formula	space group	functional	ΔH$_f$ [eV atom⁻¹]
CoCm$_2$(SO$_4$)$_2$(TeO$_3$)$_2$	P$\bar{1}$	r2SCAN+U	-2.07
K2HI2O6Cl	Pca21	r2SCAN	-1.01